Within PET-OMat-S (machine-learned potential), HfTiGe2Si2 (C2) is found to have a bulk modulus K of 122 GPa.

Within PET-OMat-S (machine-learned potential), Nb4C3N2 (C2/m) is found to have a bulk modulus K of 149 GPa.

Within PET-MAD-S 1.6 (machine-learned potential), ordered GaP0.2As0.8 (R3m) is found to have a bulk modulus K of 66 GPa.

Within SevenNet-l3i5 (machine-learned potential), Ag8O3F (P-3m1) is found to have a bulk modulus K of 103 GPa.

AlInO3 (R3c) was studied in PBEsol+D3(BJ), where its bulk modulus K equals 178 GPa.

Within PET-MAD-S 1.6+D3(BJ) (machine-learned potential), Ga6TeSe3S2 (Cm) is found to have a bulk modulus K of 31 GPa.

Within GGA-PBE, Al6AsP2Sb3 (P31m) is found to have a bulk modulus K of 59 GPa.

Ba2ZrMnO6 (P4/mmm) was studied in PET-OMat-S (machine-learned potential) (remark: not the ground state), where its bulk modulus K equals 136 GPa.

Within SevenNet-l3i5 (machine-learned potential), HfZrTiGeO8 (I-4) is found to have a bulk modulus K of 205 GPa.

Within GGA-PBEsol, MgGeO3 (C2/m) is found to have a bulk modulus K of 145 GPa. Measurements on MgGeO3 (ilmenite, R-3) find a bulk modulus of 195 GPa (powder, isothermal, diamond anvil cell XRD).

ReMoSbS2 (Pm) was studied in MACE-MPA-0 (machine-learned potential), where its bulk modulus K equals 81 GPa.

Within MACE-MPA-0 (machine-learned potential), In4Al3GaO12 (R3) is found to have a bulk modulus K of 168 GPa.

CsSnICl2 (P4/mmm) was studied in PET-OMAD-S (machine-learned potential), where its bulk modulus K equals 22 GPa.

TaVC (P3m1) was studied in MACE-MPA-0 (machine-learned potential), where its bulk modulus K equals 248 GPa.

CsRbAgInCl6 (F-43m) was studied in revPBE, where its bulk modulus K equals 22 GPa.

anti-Ruddlesden-Popper Sr4Sb2O (I4/mmm) was studied in MACE-MPA-0 (machine-learned potential), where its bulk modulus K equals 41 GPa.

ZrTa2Si9C12 (P31m) was studied in SevenNet-l3i5 (machine-learned potential), where its bulk modulus K equals 192 GPa.

ordered CaI1.25Br0.75 (Cm) was studied in PET-OMat-S (machine-learned potential), where its bulk modulus K equals 10 GPa.

Within PET-OMat-S+D3(BJ) (machine-learned potential), Na4MgTe2Cl2 (I4/mmm) is found to have a bulk modulus K of 32 GPa.

Within GGA-PBE, ordered Sn0.5Si0.5O2 (I41/amd) is found to have a bulk modulus K of 186 GPa.

InGaSSe (P63mc) was studied in LDA, where its bulk modulus K equals 33 GPa.

Within GGA-PBE, MgZnSn2O6 (R3) is found to have a bulk modulus K of 143 GPa.

SrCaTi2O6 (Fm-3m) was studied in r²SCAN, where its bulk modulus K equals 192 GPa.

InGaAl3As5 (Imm2) was studied in PET-OMAD-S (machine-learned potential), where its bulk modulus K equals 64 GPa.